DFT results

We ran r²SCAN on Tm2SeS2 (No. 1) (remark: 4f moments left out) and found that its magnetic moment per atom is 0.00 Bohr magnetons per atom.
When LaPd2Bi2 (P4/nmm) is calculated with r²SCAN, the magnetic moment per atom is 0.00 Bohr magnetons per atom.
When vanadium(III) oxyfluoride (No. 29) is calculated with PBE, the magnetic moment per atom is 0.67 Bohr magnetons per atom.
We ran r²SCAN on caesium tin iodide (No. 63) and found that its magnetic moment per atom is 0.00 Bohr magnetons per atom.
When Cs2KFe3F12 (No. 12) is calculated with r²SCAN (remark: the magnetic order is undecided), the magnetic moment per atom is 0.00 Bohr magnetons per atom.
We ran r²SCAN+U on Li9Ni4Ti3O16 (No. 160) and found that its magnetic moment per atom is 0.16 Bohr magnetons per atom.
We ran r²SCAN on PaNiOs (Imma) and found that its magnetic moment per atom is 0.00 Bohr magnetons per atom.
We ran r²SCAN on Ba3TiO5 (No. 108) and found that its magnetic moment per atom is 0.00 Bohr magnetons per atom.
We ran PBE+U on Ba3CaMn3O9 (No. 187) and found that its magnetic moment per atom is 0.00 Bohr magnetons per atom.
We ran r²SCAN on Mn2RuO4 (No. 76) and found that its magnetic moment per atom is 0.00 Bohr magnetons per atom.
When HfWC2 (No. 166) is calculated with PBE, the magnetic moment per atom is 0.00 Bohr magnetons per atom.
When Mn7O8 (No. 225) is calculated with r²SCAN, the magnetic moment per atom is 0.20 Bohr magnetons per atom.